Computed values

r2SCAN gives Nb2VC3 (space group C2/m) a magnetic moment of 0.00 μB/atom.
RPBE predicts that the BiIn2Te3(001) surface (space group Immm) (remark: relaxed again to a volume 10% larger than its try's) has an adsorption energy of H by RPBE of 0.54 eV, an adsorption energy of OH by RPBE of 0.23 eV and an adsorption energy of H less that of OH by RPBE of 0.31 eV.